{"compound": "Si impurity at the fcc Cu Σ9 (221)[1-10] symmetric tilt GB", "system": "substituting for Cu, 5.21 solute atoms per nm²", "method": "DFT-r2SCAN", "nearest-neighbour Si–Cu spacing (minimum) [Å]": 2.34, "smallest distance between two Si atoms [Å]": 2.53, "Bader charge on the silicon solute [e]": 0.12, "dilation normal to the GB plane relative to the clean GB [Å]": -0.04}